Computed values

* bare CoSi2(111), ending in a Si-Co-Si trilayer, surface Co atom (bonded to 7 Si, and to I of the adsorbate; 0.4 Å below the adsorbate-free surface's top heavy atom) beside intact adsorbed SiH2I2, coverage 0.91 per nm²: r²SCAN+rVV10 (remark: at best metastable, as a reacted form is lower) minimum Co–Si bond length 2.31 Å, longest Co-Si bond distance 2.45 Å, distance from surface Co to the bonded I atom of the adsorbate 2.68 Å